Calculated properties

HSE06 on r2SCAN geometries run on silicon (space group Fd-3m) substitutionally doped with indium to 7.7×10²⁰ atoms/cm³ (1.56 atomic percent), periodic array of neutral dopants, at the undoped r2SCAN lattice, no spin-orbit coupling (remark: not checked against measurements) finished: Fermi level depth below the valence band maximum (undoped host, rigid-band approximation, same hole concentration) = 0.254 eV, g(EF) of the undoped host in the rigid-band model at equal hole concentration = 4.7e+21 per eV per cm³